compound & symmetry & method & result \\
\hline
Ge1 P4 Sr4 & P4$_2$/nmc, #137 & r2SCAN+rVV10 & magnitude of the Ge quadrupole coupling constant 1.46 MHz; Ge NQR frequency ν$_{NQR}$ (highest line) 0.244 MHz; electric field gradient V$_{zz}$ at P 9.29 ×10²¹ V/m²; η$_Q$(P) 0.36 \\
Mg1 Rb2 Sb2 Tl1 & Ibam, #72 & r2SCAN+rVV10 & magnitude of the Sb quadrupole coupling constant 292 MHz; Sb NQR frequency ν$_{NQR}$ (highest line) 84.1 MHz \\
Cs1 Ga1 H1 O10 P3 & P2/c, #13 & DFT (r2SCAN) & magnitude of the Ga quadrupole coupling constant 7.96 MHz; Ga NQR frequency ν$_{NQR}$ (highest line) 4.18 MHz; electric field gradient V$_{zz}$ at H 0.62 ×10²¹ V/m²; η$_Q$(H) 0.35; magnitude of the H quadrupole coupling constant 0.043 MHz; H NQR frequency ν$_{NQR}$ (highest line) 0.036 MHz \\
Cu1 Nb1 Rh1 Ta1 & Pmmm, #47 & DFT (r2SCAN) & magnitude of the Nb quadrupole coupling constant 6.12 MHz; Nb NQR frequency ν$_{NQR}$ (highest line) 1.02 MHz; electric field gradient V$_{zz}$ at Rh -3.97 ×10²¹ V/m²; η$_Q$(Rh) 0.21; electric field gradient V$_{zz}$ at Cu -1.34 ×10²¹ V/m²; η$_Q$(Cu) 0.22 \\
Cs2Rb2V2O7 & C2/m & DFT (r2SCAN) & magnitude of the V quadrupole coupling constant 5.05 MHz; V NQR frequency ν$_{NQR}$ (highest line) 1.07 MHz \\
F6 K2 Na1 Pd1 & I4/mmm, #139 & DFT (r2SCAN) & magnitude of the Na quadrupole coupling constant 1.53 MHz; Na NQR frequency ν$_{NQR}$ (highest line) 0.763 MHz \\
Ga1 Ir1 Mg4 & I4/mcm, #140 & DFT (r2SCAN) & magnitude of the Ga quadrupole coupling constant 36.1 MHz; Ga NQR frequency ν$_{NQR}$ (highest line) 18.1 MHz \\
nickel(II) sulfate & P2$_1$/m, #11 & r2SCAN+U+rVV10 & magnitude of the S quadrupole coupling constant 4.76 MHz; S NQR frequency ν$_{NQR}$ (highest line) 2.67 MHz \\
Cu1 In1 Se3 Zr1 & P2$_1$/m, #11 & DFT (r2SCAN) & magnitude of the In quadrupole coupling constant 48.6 MHz; In NQR frequency ν$_{NQR}$ (highest line) 8.04 MHz; electric field gradient V$_{zz}$ at Zr -2.58 ×10²¹ V/m²; η$_Q$(Zr) 0.39; magnitude of the Zr quadrupole coupling constant 11.0 MHz; Zr NQR frequency ν$_{NQR}$ (highest line) 3.20 MHz \\
Ga1 Hf1 Ti2 & P4/mmm, #123 & DFT (r2SCAN) & magnitude of the Ti quadrupole coupling constant 22.8 MHz; Ti NQR frequency ν$_{NQR}$ (highest line) 4.84 MHz; electric field gradient V$_{zz}$ at Ga 0.68 ×10²¹ V/m²; η$_Q$(Ga) 0.00; magnitude of the Ga quadrupole coupling constant 2.83 MHz; Ga NQR frequency ν$_{NQR}$ (highest line) 1.42 MHz \\
TiNb2Ga2 & P4/mbm & DFT (r2SCAN) & magnitude of the Nb quadrupole coupling constant 12.7 MHz; Nb NQR frequency ν$_{NQR}$ (highest line) 2.08 MHz; electric field gradient V$_{zz}$ at Ga -1.78 ×10²¹ V/m²; η$_Q$(Ga) 0.29; magnitude of the Ga quadrupole coupling constant 7.37 MHz; Ga NQR frequency ν$_{NQR}$ (highest line) 3.74 MHz \\
In1 Ni2 Tb2 & P4/mbm, #127 & DFT (r2SCAN) & magnitude of the In quadrupole coupling constant 163 MHz; In NQR frequency ν$_{NQR}$ (highest line) 27.1 MHz \\
CsLuP2O7 & P21/c & DFT (r2SCAN) & magnitude of the Lu quadrupole coupling constant 457 MHz; Lu NQR frequency ν$_{NQR}$ (highest line) 97.4 MHz \\
Bi1 Ga2 Pd9 & P4/mmm, #123 & DFT (r2SCAN) & magnitude of the Bi quadrupole coupling constant 89.5 MHz; Bi NQR frequency ν$_{NQR}$ (highest line) 14.9 MHz \\
Cu2 F8 Sr1 & I422, #97 & DFT (r2SCAN) & magnitude of the Cu quadrupole coupling constant 126 MHz; Cu NQR frequency ν$_{NQR}$ (highest line) 63.2 MHz; electric field gradient V$_{zz}$ at F 20.7 ×10²¹ V/m²; η$_Q$(F) 0.10 \\
SrGa2Te4 & Cccm & r2SCAN+rVV10 & magnitude of the Ga quadrupole coupling constant 3.75 MHz; Ga NQR frequency ν$_{NQR}$ (highest line) 1.99 MHz \\
Ga1 Ru2 V1 & P4/mmm, #123 & DFT (r2SCAN) & magnitude of the V quadrupole coupling constant 2.52 MHz; V NQR frequency ν$_{NQR}$ (highest line) 0.539 MHz; electric field gradient V$_{zz}$ at Ga -2.71 ×10²¹ V/m²; η$_Q$(Ga) 0.00; magnitude of the Ga quadrupole coupling constant 11.2 MHz; Ga NQR frequency ν$_{NQR}$ (highest line) 5.61 MHz \\
Cu2 Ge1 Ni1 O4 & P2/m, #10 & r2SCAN+U & magnitude of the Ge quadrupole coupling constant 40.8 MHz; Ge NQR frequency ν$_{NQR}$ (highest line) 6.64 MHz \\
Hf2 Ta1 Te6 & C2/m, #12 & r2SCAN+rVV10 & magnitude of the Ta quadrupole coupling constant 1317 MHz; Ta NQR frequency ν$_{NQR}$ (highest line) 277 MHz \\
As1 Ba3 Na3 P2 & P-62m, #189 & r2SCAN+rVV10 & magnitude of the Ba quadrupole coupling constant 70.2 MHz; Ba NQR frequency ν$_{NQR}$ (highest line) 35.2 MHz; electric field gradient V$_{zz}$ at As -1.71 ×10²¹ V/m²; η$_Q$(As) 0.00; magnitude of the As quadrupole coupling constant 12.8 MHz; As NQR frequency ν$_{NQR}$ (highest line) 6.42 MHz \\
Ca6 In2 N1 S1 & Fm-3m, #225 & r2SCAN+rVV10 & magnitude of the In quadrupole coupling constant 0.944 MHz; In NQR frequency ν$_{NQR}$ (highest line) 0.157 MHz; electric field gradient V$_{zz}$ at N -0.119 ×10²¹ V/m²; η$_Q$(N) 0.00; magnitude of the N quadrupole coupling constant 0.059 MHz; N NQR frequency ν$_{NQR}$ (highest line) 0.044 MHz \\
As3 Sr4 & I-43d, #220 & r2SCAN+rVV10 & magnitude of the As quadrupole coupling constant 28.4 MHz; As NQR frequency ν$_{NQR}$ (highest line) 14.2 MHz \\
Ge4 La2 Mg1 Pd3 & P-4m2, #115 & DFT (r2SCAN) & magnitude of the Mg quadrupole coupling constant 2.38 MHz; Mg NQR frequency ν$_{NQR}$ (highest line) 0.713 MHz \\
Ti5MnSb2 & I4/mcm & DFT (r2SCAN) & magnitude of the Sb quadrupole coupling constant 177 MHz; Sb NQR frequency ν$_{NQR}$ (highest line) 47.3 MHz \\
Ga1 In2 Pt2 & Immm, #71 & DFT (r2SCAN) & magnitude of the Ga quadrupole coupling constant 73.0 MHz; Ga NQR frequency ν$_{NQR}$ (highest line) 38.8 MHz \\
Cu2 Ni1 Pt3 & P4/mmm, #123 & DFT (r2SCAN) & magnitude of the Cu quadrupole coupling constant 2.80 MHz; Cu NQR frequency ν$_{NQR}$ (highest line) 1.40 MHz \\
Ba1 Ga3 Ru2 & Cmcm, #63 & DFT (r2SCAN) & magnitude of the Ru quadrupole coupling constant 105 MHz; Ru NQR frequency ν$_{NQR}$ (highest line) 30.7 MHz \\
Cl2 Cs6 F3 H1 & C2/m, #12 & r2SCAN+rVV10 & magnitude of the Cl quadrupole coupling constant 1.15 MHz; Cl NQR frequency ν$_{NQR}$ (highest line) 0.580 MHz \\
Bi3 La8 Sb1 Te4 & R-3m, #166 & r2SCAN+rVV10 & magnitude of the Sb quadrupole coupling constant 19.7 MHz; Sb NQR frequency ν$_{NQR}$ (highest line) 5.90 MHz \\
BaSrPd3P3 & Immm & DFT (r2SCAN) & magnitude of the Sr quadrupole coupling constant 13.6 MHz; Sr NQR frequency ν$_{NQR}$ (highest line) 2.23 MHz \\
copper mercury iodide & P-42m, #111 & r2SCAN+rVV10 & magnitude of the I quadrupole coupling constant 523 MHz; I NQR frequency ν$_{NQR}$ (highest line) 140 MHz \\
La1 Pt2 Sn2 Ta1 & Pmn2$_1$, #31 & DFT (r2SCAN) & magnitude of the Ta quadrupole coupling constant 400 MHz; Ta NQR frequency ν$_{NQR}$ (highest line) 85.6 MHz \\